DFT results

YPO4 (P21/c) / r²SCAN + SOC / SOC-induced valence-band spin splitting 0.00 meV / k-linear spin-splitting coefficient of the valence band 0.00 eV Å / energy separation of the spin-split conduction bands 0.00 meV / conduction-band spin-splitting coefficient α 0.00 eV Å
BiTeO4F (C2/m) / r²SCAN + SOC / SOC-induced valence-band spin splitting 0.00 meV / k-linear spin-splitting coefficient of the valence band 0.00 eV Å / energy separation of the spin-split conduction bands 0.00 meV / conduction-band spin-splitting coefficient α 0.00 eV Å
rhombohedral sodium cadmium fluoride (NaCdF3) (R3c, #161) / r²SCAN + SOC / SOC-induced valence-band spin splitting 0.00 meV / energy separation of the spin-split conduction bands 0.00 meV
C8H12NNaO10 (P-1) / r²SCAN + SOC / SOC-induced valence-band spin splitting 0.00 meV / k-linear spin-splitting coefficient of the valence band 0.00 eV Å / energy separation of the spin-split conduction bands 0.00 meV / conduction-band spin-splitting coefficient α 0.00 eV Å
trigonal silver magnesium aluminum fluoride (AgMgAlF6) (P-31c, #163) / r²SCAN + SOC / SOC-induced valence-band spin splitting 0.00 meV / k-linear spin-splitting coefficient of the valence band 0.00 eV Å / energy separation of the spin-split conduction bands 0.00 meV / conduction-band spin-splitting coefficient α 0.00 eV Å
SnGeO3 (R-3) / r²SCAN + SOC / SOC-induced valence-band spin splitting 0.00 meV / k-linear spin-splitting coefficient of the valence band 0.00 eV Å / energy separation of the spin-split conduction bands 0.00 meV / conduction-band spin-splitting coefficient α 0.00 eV Å
tetragonal AgBS2 (I-42d, #122) / r²SCAN + SOC / SOC-induced valence-band spin splitting 13 meV / energy separation of the spin-split conduction bands 0.00 meV / conduction-band spin-splitting coefficient α 0.09 eV Å
La4Hf3O12 (P-1) / r²SCAN + SOC / SOC-induced valence-band spin splitting 0.00 meV / k-linear spin-splitting coefficient of the valence band 0.00 eV Å / energy separation of the spin-split conduction bands 0.00 meV / conduction-band spin-splitting coefficient α 0.00 eV Å